{"compound": "Nb3B8", "space_group": "Fmmm", "method": "DFT (PBE)", "shear modulus [GPa]": 219, "Young's modulus [GPa]": 510}
{"compound": "LaCoIn5", "space_group": "P4/mmm", "method": "r2SCAN meta-GGA", "shear modulus [GPa]": 40.3, "Young's modulus [GPa]": 101}